Computed values

HISS predicts that interstitial H neighboring a B substitutional in C (space group No. 227) (total magnetic moment 1 μB for q = -1 and 0 μB for q = -2) (remark: the pair isn't bound at some charges; such values missed their lab check) has an emission width at 0 K (hole capture at charge -2) of 0.30 eV.
HISS gives an O vacancy neighboring a Be-for-Ga substitution in β-Ga2O3 (CN(Ga site) = 4 O at 1.84 Å on average, CN(O site) = 3 Ga at 1.91 Å on average, total moment 1 μ_B in the 0 charge state and 0 μ_B in the -1 charge state, using the metastable structure of the -1 charge state) (remark: one charge is never the lowest (negative U); the host also self-traps holes; such values missed their lab check) an emission width at 0 K (hole capture at charge -1) of 0.57 eV.
DD-r²SCAN gives interstitial H in cubic BAs (space group No. 216) (net spin moment: 1 μB for charge 0, 0 μB for charge -1, metastable defect configuration for charge 0) (remark: such values missed their lab check) an emission width at 0 K (electron capture at charge 0) of 0.29 eV and an emission width at 0 K (hole capture at charge -1) of 0.13 eV.
HISS predicts that a native O interstitial neighboring a native O interstitial in InGaZnO4 (space group No. 10) (no cation disorder, net spin moment per supercell 1 μB in charge state -1 and 0 μB in charge state -2) (remark: one charge is never the lowest (negative U); the pair isn't bound at some charges; such values missed their lab check) has an emission width at 0 K (hole capture at charge -2) of 0.51 eV.
DD-r²SCAN gives F on O's site in ZrSiO4 (space group I41/amd) (net spin 1 μB at charge 0 and 0 μB at charge -1, in a metastable form at charge 0) (remark: one charge is never the lowest (negative U); such values missed their lab check) an emission width at 0 K (hole capture at charge -1) of 0.79 eV.
r²SCAN predicts that an Au-for-Zr substitution in baddeleyite (ZrO2) (total magnetic moment 1 μB for q = -4 and 0 μB for q = -5) (remark: it has rearranged away from the named sites; one charge is never the lowest (negative U); an unsure charge correction; the host also self-traps holes; such values missed their lab check) has an emission width at 0 K (hole capture at charge -5) of 0.43 eV.
DD-r²SCAN predicts that a Zn-for-Ga substitution neighboring a Mg-for-Ga substitution in GaN (total magnetic moment 1 μB for q = -1 and 0 μB for q = -2) (remark: the pair isn't bound at some charges; such values missed their lab check) has an emission width at 0 K (electron capture at charge -1) of 0.42 eV and an emission width at 0 K (hole capture at charge -2) of 0.32 eV.
HSE predicts that a Sb-for-La substitution in hexagonal La2O3 (space group No. 164) (net spin moment: 1 μB for charge -1, 0 μB for charge -2, metastable defect configuration for charge -1) (remark: one charge is never the lowest (negative U); the host also self-traps holes; such values missed their lab check) has an emission width at 0 K (hole capture at charge -2) of 0.42 eV.
HSE gives Mn on Y's site in cubic Y2O3 (space group Ia-3) (on the Y site with 6 O neighbours at a mean 2.28 Å, net spin 4 μB at charge 0 and 5 μB at charge -1) (remark: such values missed their lab check) an emission width at 0 K (electron capture at charge 0) of 0.68 eV.
HISS predicts that interstitial H neighboring an In-for-Zn substitution in ZnO (net spin moment: 1 μB for charge +1, 0 μB for charge 0, metastable defect configuration for charge +1) (remark: one charge is never the lowest (negative U); the pair isn't bound at some charges; such values missed their lab check) has an emission width at 0 K (hole capture at charge 0) of 0.43 eV.
DD-r²SCAN predicts that antisite O on the N sublattice in Si2N2O (space group No. 36) (net spin moment: 1 μB for charge 0, 0 μB for charge -1, metastable defect configuration for charge -1) (remark: one charge is never the lowest (negative U); such values missed their lab check) has an emission width at 0 K (electron capture at charge 0) of 0.71 eV and an emission width at 0 K (hole capture at charge -1) of 0.72 eV.
DD-r²SCAN gives antisite Ga on the As sublattice in GaAs (total magnetic moment 3 μB for q = +1 and 2 μB for q = 0) (remark: the spin is unsure; such values missed their lab check) an emission width at 0 K (electron capture at charge +1) of 0.17 eV.
HSE predicts that Bi on Si's site next to interstitial Si in diamond cubic Si (space group Fd-3m) (net spin 0 μB at charge +1 and 1 μB at charge 0, in a metastable form at charge +1) (remark: it has rearranged away from the named sites; such values missed their lab check) has an emission width at 0 K (electron capture at charge +1) of 0.05 eV and an emission width at 0 K (hole capture at charge 0) of 0.05 eV.
HISS predicts that Os on Sn's site in rutile SnO2 (space group P42/mnm) (net spin 0 μB at charge +2 and 1 μB at charge +1, in a metastable form at charge +1) (remark: a lower electronic state was found; such values missed their lab check) has an emission width at 0 K (electron capture at charge +2) of 0.53 eV.
HISS predicts that a La-for-Hf substitution in HfSiO4 (space group No. 141) (total magnetic moment 1 μB for q = 0 and 0 μB for q = -1) (remark: such values missed their lab check) has an emission width at 0 K (electron capture at charge 0) of 0.65 eV.
HISS predicts that an Ag-for-Mg substitution in MgO (total magnetic moment 1 μB for q = 0 and 0 μB for q = -1) (remark: such values missed their lab check) has an emission width at 0 K (electron capture at charge 0) of 0.77 eV and an emission width at 0 K (hole capture at charge -1) of 0.70 eV.